Calculated properties

crystal, system, functional, remark, d_min(Hf–O) [Å], longest Hf-O bond distance [Å], length of the Hf–F bond [Å], shortest Hf–F_ads bond distance [Å], largest Hf(surface)–F(adsorbate) bond distance [Å]
fluorinated monoclinic HfO2(001) surface with 7.6 bridging F atoms per nm², "surface Hf atom (bonded to 5 O and F, and to 2 F of the adsorbate; 1.4 Å below the adsorbate-free surface's top heavy atom) beside reacted F2 (split into 2 × F (on Hf)), adsorption density 0.95 nm⁻²", r²SCAN+rVV10, "one of several forms of this termination; the surface is metastable, as it has a lower form; other products may be lower", 1.95, 2.30, 2.17, 2.13, 2.23